Computed values

CoNi3Si8 [Cmmm] was studied in HSE06, where its near-Fermi-level density of states (DOS, window half-width ≈ 0.4 eV) equals 0.120 states/eV per atom.
TaTi2N3 [P31m] was studied in r2SCAN, where its near-Fermi-level density of states (DOS, window half-width ≈ 0.4 eV) equals 0.654 states/eV per atom.
Ta₂Sn₂S₇Se [P3m1] was studied in r2SCAN+SOC, where its near-Fermi-level density of states (DOS, window half-width ≈ 0.4 eV) equals 0.303 states/eV per atom.
La₄Ni₂Zn₂BC [I4/mmm] was studied in LDA, where its near-Fermi-level density of states (DOS, window half-width ≈ 0.4 eV) equals 0.745 states/eV per atom.